First-principles data

r2SCAN meta-GGA run on 4H-ZnS (P63mc), -2% uniaxial strain along [1-100] finished: strain-induced change in total energy = 2.345 meV/atom, tension-positive uniaxial stress = -1.907 GPa
DFT (PBEsol) run on CaNi4In2Sn (R-3m) finished: electronic density of states near the Fermi level (within about 0.2 eV) = 0.529 states/eV per atom